Calculated properties

| formula | system | theory | remark | mean H-Pd ICOHP (added H bonded to 3 Pd, in an fcc hollow) [eV] | mean H-Pd bond order ICOBI (added H bonded to 3 Pd, in an fcc hollow) |
|---|---|---|---|---|---|
| Pd(111) + 3.8 H/nm² (adsorbed on the bare surface) | cell area 0.79 nm² | r2SCAN+rVV10 | from a provisional projection; its electronic state is in doubt; r2SCAN+rVV10's magnetism here may be an artefact | -1.70 | 0.25 |